Relaxed structures from a DFT study of the gas-phase abstraction Hf(N(CH3)2)4 + CH3 → Hf(CH3NCH2)(N(CH3)2)3 + CH4

They can include metastable forms and fragments. Learned potentials proposed many of the starting structures.

The reactants' complex (9 C, 27 H, 1 Hf and 4 N atoms, doublet), relaxed in ωB97X-D3(BJ):
41
pbc="F F F"
Hf -0.156 -0.186 0.276
C 0.574 0.72 3.255
H 0.009 -0.191 3.509
H 1.587 0.624 3.694
H 0.078 1.573 3.761
N 0.621 0.898 1.822
C 1.352 2.081 1.41
H 2.414 2.052 1.729
H 0.906 3.011 1.815
H 1.35 2.179 0.307
C -1.971 2.247 -0.456
H -1.633 3.078 -1.109
H -3.079 2.238 -0.488
H -1.671 2.492 0.576
N -1.408 0.976 -0.859
C -1.754 0.616 -2.218
H -1.299 -0.351 -2.494
H -2.85 0.515 -2.354
H -1.398 1.365 -2.954
C 2.751 -0.733 -0.841
H 3.364 -1.595 -0.507
H 2.958 0.104 -0.155
H 3.125 -0.439 -1.844
N 1.34 -1.046 -0.856
C 1.022 -2.144 -1.746
H -0.051 -2.396 -1.687
H 1.585 -3.064 -1.489
H 1.25 -1.905 -2.806
C -2.706 -1.984 0.933
H -3.215 -1.168 0.396
H -2.918 -2.93 0.395
H -3.168 -2.07 1.937
N -1.287 -1.717 1.014
C -0.546 -2.762 1.695
H 0.533 -2.523 1.715
H -0.65 -3.745 1.191
H -0.873 -2.89 2.746
C 1.455 2.267 -2.328
H 1.274 1.192 -2.376
H 0.61 2.956 -2.275
H 2.475 2.655 -2.337
